compound  space group  system  theory  mean distance to the nearest neighbour [Å]  distance between the film's outermost nuclei [Å]  shortest distance between two atoms [Å]
trigonal CdZn$_3$O$_4$  P3m1  (11$\bar{2}$0) slab, 8.4 Å film  DFT (PBE)  1.972  7.343  1.872